* Y3Zn2Al3 [Cmcm], neutral Al-on-Zn antisite, 48-atom cell: r²SCAN avg. 1NN radial relaxation around the defect (+ outward, − inward) 0.019 Å, maximum atomic displacement in the host lattice 0.052 Å
* α-Ta2C, Rh(Ta), substitution level 1/18: r²SCAN+rVV10 (remark: doubtful: it includes the strain energy of another functional's geometry) energy of substitution 2.0 eV